Calculated properties

| Formula | System | Method | Remark | Result |
|---|---|---|---|---|
| Cl-doped ZnSe (F-43m, 3.4×10²⁰ cm⁻³, 1.56% of Se sites substituted) | periodically repeated neutral dopants, lattice constants fixed at the undoped r2SCAN values, no SOC | LAK on r2SCAN geometries | not checked against measurements | folding-corrected band slope dE/dk at the Fermi surface relative to the undoped band's 0.97; unfolded spectral weight at the Fermi wave vector kF 90 %; relative Cl weight in the band's Fermi-surface states 2.2 %; contribution of the replaced host atom to the band at the Fermi surface before doping 0.9 % |
| 2H-MoTe2 (P63/mmc) with a substitutional Nb_Mo density of 2.6×10²⁰ cm⁻³ (2% of the Mo sublattice) | layered crystal in bulk form, neutral dopant superlattice, r2SCAN+rVV10 cell parameters of the undoped host, SOC excluded | r2SCAN on r2SCAN+rVV10 geometries | not checked against measurements | folding-corrected band slope dE/dk at the Fermi surface relative to the undoped band's 0.95; unfolded spectral weight at the Fermi wave vector kF 83 %; relative Nb weight in the band's Fermi-surface states 3.8 %; contribution of the replaced host atom to the band at the Fermi surface before doping 1.4 % |
| BAs (F-43m) with Si on 1.56% of the As sites (5.7×10²⁰ cm⁻³) | periodic array of neutral dopants, at the undoped r2SCAN lattice, no spin-orbit coupling | TASK on r2SCAN geometries | not checked against measurements | folding-corrected band slope dE/dk at the Fermi surface relative to the undoped band's 0.98; unfolded spectral weight at the Fermi wave vector kF 97 %; relative Si weight in the band's Fermi-surface states 1.9 %; contribution of the replaced host atom to the band at the Fermi surface before doping 0.9 % |
| β-Ga2O3 (C2/m) with Re on 8.33% of the Ga sites (3.2×10²¹ cm⁻³) | periodic array of neutral dopants, site beside 6 O, at the undoped r2SCAN lattice, no spin-orbit coupling | HSE06 on r2SCAN geometries | not checked against measurements | v_doped/v_undoped (conduction band velocity, supercell folding corrected, at the filling level for one electron per dopant) 0.87; Bloch character of the unfolded conduction band at the filling level for one electron per dopant atom 72 %; Re character of the conduction band at the Fermi level corresponding to one electron per dopant 14 %; CB weight on replaced host atom (undoped, at EF for n = N_dopant) 4.1 % |
| Al-doped InAs (F-43m, 5.6×10²⁰ cm⁻³, 3.12% of In sites substituted) | periodic impurity array (q = 0), undoped r2SCAN+rVV10 latt. params., w/o SOC | LAK on r2SCAN geometries | not checked against measurements | v_doped/v_undoped (conduction band velocity, supercell folding corrected, at the filling level for one electron per dopant) 0.99; Bloch character of the unfolded conduction band at the filling level for one electron per dopant atom 98 %; Al character of the conduction band at the Fermi level corresponding to one electron per dopant 1.0 %; CB weight on replaced host atom (undoped, at EF for n = N_dopant) 1.9 % |
| P_Se-substituted γ-InSe (R3m) at an P fraction of 3.12% on the Se site, 5.3×10²⁰ cm⁻³ | layered bulk, q = 0 dopants in a periodic supercell, site adjacent to 3 In on the −z side of its layer, cell fixed at the host r2SCAN+rVV10 lattice, dopant site 3m, spin-orbit coupling not included | HSE06 on r2SCAN+rVV10 geometries | not checked against measurements; another form is close in energy, and other methods may prefer it; the mass is rough, as the band is strongly mixed | folding-corrected band slope dE/dk at the Fermi surface relative to the undoped band's 1.01 |
| β-Ga2O3 (C2/m) with substitutional Mn_Ga at a concentration of 3.2×10²¹ cm⁻³ (8.33% of Ga sites) | periodic supercell, dopant charge state q = 0, site next to 6 O, undoped r2SCAN cell parameters, site point group m, SOC not included | LAK on r2SCAN geometries | not checked against measurements; another form is close in energy, and other methods may prefer it | v_doped/v_undoped (conduction band velocity, supercell folding corrected, at the filling level for one electron per dopant) 0.84; Bloch character of the unfolded conduction band at the filling level for one electron per dopant atom 78 %; Mn character of the conduction band at the Fermi level corresponding to one electron per dopant 13 %; CB weight on replaced host atom (undoped, at EF for n = N_dopant) 4.0 % |
| rhombohedral InGaZnO4 (R3m) with Mn substituting for 11.1% of the In (1.4×10²¹ dopants per cm³) | Ga/Zn layer-ordered crystal, periodic neutral dopants, pristine r2SCAN cell, no SOC | LAK on r2SCAN geometries | not checked against measurements | v_doped/v_undoped (conduction band velocity, supercell folding corrected, at the filling level for one electron per dopant) 0.96; Bloch character of the unfolded conduction band at the filling level for one electron per dopant atom 94 %; Mn character of the conduction band at the Fermi level corresponding to one electron per dopant 3.3 %; CB weight on replaced host atom (undoped, at EF for n = N_dopant) 2.9 % |
| Al-doped InP (F-43m, 6.1×10²⁰ cm⁻³, 3.12% of In sites substituted) | periodic impurity array (q = 0), undoped r2SCAN+rVV10 latt. params., w/o SOC | r²SCAN | not checked against measurements | v_doped/v_undoped (conduction band velocity, supercell folding corrected, at the filling level for one electron per dopant) 0.99; Bloch character of the unfolded conduction band at the filling level for one electron per dopant atom 99 %; Al character of the conduction band at the Fermi level corresponding to one electron per dopant 0.8 %; CB weight on replaced host atom (undoped, at EF for n = N_dopant) 1.9 % |
| fluorine-doped anatase TiO2 (I41/amd), 1.56% O-site substitution, 9.1×10²⁰ cm⁻³ | periodically repeated neutral dopants, lattice constants fixed at the undoped r2SCAN values, no SOC | r²SCAN | not checked against measurements | folding-corrected band slope dE/dk at the Fermi surface relative to the undoped band's 0.97; unfolded spectral weight at the Fermi wave vector kF 98 %; relative F weight in the band's Fermi-surface states 0.0 %; contribution of the replaced host atom to the band at the Fermi surface before doping 0.1 % |
| Mg-substituted InAlP2 (P-4m2, 3.12% of Al atoms replaced, dopant density 3.4×10²⁰ cm⁻³) | non-SOC calculation, ordered alloy host at its undoped r2SCAN lattice constants, periodic neutral impurity array | LAK on r2SCAN geometries | not checked against measurements | folding-corrected band slope dE/dk at the Fermi surface relative to the undoped band's 0.97; unfolded spectral weight at the Fermi wave vector kF 89 %; relative Mg weight in the band's Fermi-surface states 0.4 %; contribution of the replaced host atom to the band at the Fermi surface before doping 0.2 % |
| 2H-WS2 (P63/mmc) with a substitutional Sb_S density of 3.7×10²⁰ cm⁻³ (1% of the S sublattice) | layered crystal in bulk form, neutral dopant superlattice, r2SCAN+rVV10 cell parameters of the undoped host, SOC excluded | r2SCAN on r2SCAN+rVV10 geometries | not checked against measurements | folding-corrected band slope dE/dk at the Fermi surface relative to the undoped band's 0.93; unfolded spectral weight at the Fermi wave vector kF 90 %; relative Sb weight in the band's Fermi-surface states 3.3 %; contribution of the replaced host atom to the band at the Fermi surface before doping 0.3 % |
| wurtzite CdS, space group P6₃mc (No. 186), doped with I at 2.78% of the S sites (5.5×10^20 cm^-3) | periodic impurity array (q = 0), undoped r2SCAN+rVV10 latt. params., w/o SOC | HSE06 on r2SCAN geometries | not checked against measurements | folding-corrected band slope dE/dk at the Fermi surface relative to the undoped band's 1.01; unfolded spectral weight at the Fermi wave vector kF 98 %; relative I weight in the band's Fermi-surface states 1.1 %; contribution of the replaced host atom to the band at the Fermi surface before doping 1.5 % |
| β-Ga2O3 (C2/m) with substitutional Bi_Ga at a concentration of 3.2×10²¹ cm⁻³ (8.33% of Ga sites) | periodic supercell, dopant charge state q = 0, site next to 6 O, undoped r2SCAN cell parameters, SOC not included | TASK on r2SCAN geometries | not checked against measurements | v_doped/v_undoped (conduction band velocity, supercell folding corrected, at the filling level for one electron per dopant) 0.84; Bloch character of the unfolded conduction band at the filling level for one electron per dopant atom 66 %; Bi character of the conduction band at the Fermi level corresponding to one electron per dopant 9.4 %; CB weight on replaced host atom (undoped, at EF for n = N_dopant) 4.1 % |
| 2H-MoSe2 (P63/mmc) with Ru on 4.17% of the Mo sites (6.7×10²⁰ cm⁻³) | bulk layered crystal, periodic array of neutral dopants, at the undoped r2SCAN+rVV10 lattice, site symmetry mm2, no spin-orbit coupling | r2SCAN on r2SCAN+rVV10 geometries | not checked against measurements; another form is close in energy, and other methods may prefer it | v_doped/v_undoped (conduction band velocity, supercell folding corrected, at the filling level for one electron per dopant) 0.99; Bloch character of the unfolded conduction band at the filling level for one electron per dopant atom 75 %; Ru character of the conduction band at the Fermi level corresponding to one electron per dopant 2.8 %; CB weight on replaced host atom (undoped, at EF for n = N_dopant) 3.1 % |
| BAs (F-43m) with a substitutional carbon concentration of 2.3×10²¹ cm⁻³ (6.25% of the arsenic sublattice) | periodically repeated neutral dopants, lattice constants fixed at the undoped r2SCAN values, no SOC | LAK on r2SCAN geometries | not checked against measurements | folding-corrected band slope dE/dk at the Fermi surface relative to the undoped band's 0.98; unfolded spectral weight at the Fermi wave vector kF 95 %; relative C weight in the band's Fermi-surface states 2.9 %; contribution of the replaced host atom to the band at the Fermi surface before doping 3.4 % |